DFT results

hafnon (HfSiO4), +0.5% strain applied along the [001] axis by r2SCAN+rVV10 => strain-induced change in total energy 0.338 meV/atom, uniaxial stress (+ tensile, − compressive) 2.019 GPa
Al3 As1 In1 P1 Sb2 (space group Cm) by HSE06 hybrid DFT => enthalpy of formation -0.3 eV/atom
Mg3Cu2ZnO6 (space group Pm) by rVV10 (remark: doubtful) => maximum local spin moment 0.109 Bohr magnetons
rocksalt InN, biaxially strained by -1.6% in the (110) plane by GFN1-xTB (tight binding) => strain-induced change in total energy 5.291 meV/atom, average in-plane normal stress (+ tensile, − compressive) -4.006 GPa
δ-Pd2Al3, biaxially strained by -1% in the (11-20) plane by DFT (PBEsol) => lowest zone-center optical phonon frequency (negative if imaginary) 147.3 1/cm
Nb5Ni (space group P4/mmm) by DFT (PBEsol) => density of states N(E) averaged over approximately E_F ± 0.2 eV 1.174 states/eV per atom, G_VRH 32.24 GPa, aggregate Young's modulus Y (VRH) 91.53 GPa, second-order elastic constant C11 244.8 GPa, second-order elastic constant C12 186.5 GPa, second-order elastic constant C13 143.8 GPa
O3 Sb1 Sc1 (space group R3m) by r2SCAN meta-GGA => average electronic part of the relative permittivity 4.362, polarization-averaged long-wavelength refractive index 2.088, birefringence (n_e − n_o) -0.118
In4 P3 Te1 (space group Pm-3m) by PET-OMAD-S (machine-learned potential) => enthalpy of formation 0.0 eV/atom
Zn5S2SeTe2 (space group Cm), +1% biaxial strain in the (001) plane by r2SCAN meta-GGA => lowest zone-center optical phonon frequency (negative if imaginary) 53.55 1/cm
C6 Ge1 Si5 (space group P3m1) by GFN1-xTB (tight binding) => volume 11 Å³ per atom
Ag1 H6 Rb2 Rh1 (space group P-3m1), biaxially strained by -3% in the (0001) plane by optB88-vdW => volume 15 Å³ per atom
As1 Bi1 Lu2 (space group R-3m), constrained to the La2AsBi lattice by DFT-LDA => density of states N(E) averaged over approximately E_F ± 0.2 eV 0.152 states/eV per atom, mean carrier speed at the Fermi energy 4.977 10⁵ m/s